Computed values

Compound, Space group, Case, Theory, Remark, "S (300 K, doping 1e+18 cm⁻³) [μV K⁻¹]", "S (300 K, doping 1e+19 cm⁻³) [μV K⁻¹]", "S (300 K, doping 1e+20 cm⁻³) [μV K⁻¹]", "S (300 K, doping 1e+21 cm⁻³) [μV K⁻¹]"
stibnite Sb2S3, Pnma, electrons, HSE06 + SOC, -, -527, -330, -146, -17
AgPt₂S₄, "P2/m, monoclinic", holes, r2SCAN + SOC, "The undoped crystal's own electrons and holes change the coefficient by 10 μV/K or more up to 10¹⁸ per cm³ at 600 K and up to 10¹⁹ at 900 K, and the second set's often at heavier doping and lower temperature too. Those values, of which some even have their sign reversed, hang on the gap, and on giving electrons and holes the same relaxation time. r2SCAN usually makes a gap too narrow. HSE06 gives these bands a gap of 1.12 eV", 492, 296, 120, 32
CsSH, I4/m, holes, r2SCAN + SOC, -, 603, 407, 226, 109
half-Heusler HoAuSn, -, conduction electrons, HSE06, -, -302, -315, -135, -30